We ran RPBE on r2SCAN geometries on the Li_{Zr} defect in ZrC (#225) (remark: not checked against measurements) and found that its solution energy of Li relative to bulk Li and bulk Zr is 5.84 eV. When sulfur trapped by the carbon vacancy in TaC (#225) (S coordinated by 6 Ta and 12 C, vacancy formation energy included, S from H2S releasing H2, removed C referenced to elemental C) is calculated with PBEsol on rescaled r2SCAN geometries (remark: not checked against measurements), the solution energy without ZPE correction is 1.75 eV and the E_sol incl. r2SCAN ZPE is 1.69 eV. We ran HSE06 on r2SCAN geometries on a single added Ni atom in borophosphosilicate glass of composition B:P:Si = 3:2:14 (q = 0, average of the lowest-energy sites of the cells) (remark: not checked against measurements; the glass is a bond-switching model) and found that its E_sol (ref. free Ni atom) is -1.38 eV. When Fe on C's site in HfC (Fm-3m) is calculated with r2SCAN meta-GGA (remark: not checked against measurements), the dissolution energy of Fe with bulk Fe and diamond as reference states is 5.91 eV. We ran r2SCAN meta-GGA on the Ni_{Si} defect in ZrSi2 (#63) (lowest-energy inequivalent site) (remark: not checked against measurements) and found that its solution energy of Ni relative to bulk Ni and bulk Si is -0.14 eV. We ran RPBE on r2SCAN geometries on the Sc_{Si} defect in TaSi2 (#180) (chemical potentials bounded by the elemental phases or spontaneous vacancy formation, competing compounds not considered) (remark: not checked against measurements) and found that its Sc impurity formation energy in the Ta-rich limit, referenced to bulk Sc is 0.65 eV and its Sc impurity formation energy in the Si-rich limit, referenced to bulk Sc is 1.32 eV. We ran rev-vdW-DF2 on r2SCAN+rVV10 geometries on one HF molecule in GeO2 (amorphous) (min.-energy site, 1 cell, d(center–nearest atom) = 2.44 Å in pristine glass, min. contact d(H···O) = 1.61 Å) (remark: not checked against measurements; a learned potential made the glass) and found that its ΔE_sol (free gas → dissolved state, negative if exothermic) is -0.53 eV. We ran PBEsol on rescaled r2SCAN geometries on nitrogen trapped by the molybdenum vacancy in Mo2C (#60) (N with 5 NN Mo, host C off-site, incl. E_f(V_Mo) relative to pure Mo, N uptake from NH3 giving off H2) (remark: not checked against measurements) and found that its solution energy without ZPE correction is 3.46 eV and its E_sol incl. r2SCAN ZPE is 3.05 eV. We ran RPBE on r2SCAN geometries on the Co_{Mo} defect in Mo3Si (#223) (remark: not checked against measurements) and found that its solution energy of Co relative to bulk Co and bulk Mo is 1.06 eV. We ran r2SCAN+rVV10 on one Kr atom in Ga2O3 (amorphous) (min.-energy site, 1 cell, d(center–nearest atom) = 2.22 Å in pristine glass, min. contact d(Kr···O) = 2.75 Å) (remark: not checked against measurements; a learned potential made the glass) and found that its ΔE_sol (free gas → dissolved state, negative if exothermic) is 1.49 eV and its E_sol(with ZPE) − E_sol(without ZPE) is 0.03 eV. When an extra Ga atom in amorphous La2Si2O7 (charge +3, Fermi level at mid-gap, mean over cells' lowest sites) is calculated with PBEsol on r2SCAN geometries (remark: not checked against measurements; a learned potential made the glass), the solution energy referenced to bulk Ga is -0.42 eV and the E_sol (ref. free Ga atom) is -3.49 eV. When the W_{Si} defect in IrSi (#62) (chemical potentials bounded by the elemental phases or spontaneous vacancy formation, competing compounds not considered) is calculated with RPBE on r2SCAN geometries (remark: not checked against measurements), the W impurity formation energy in the Ir-rich limit, referenced to bulk W is 0.96 eV and the W impurity formation energy in the Si-rich limit, referenced to bulk W is 2.28 eV.